First-principles data

Compound	Case	Theory	Resulting in-plane strain in the transverse direction [%]
TiZr2S6	sheet, -1.2% uniaxial strain in its plane, at right angles to a shortest lattice vector	GGA-PBEsol	0.244
NbMoS3Se	sheet, +0.75% uniaxial strain along a shortest lattice vector	GGA-PBE	-0.198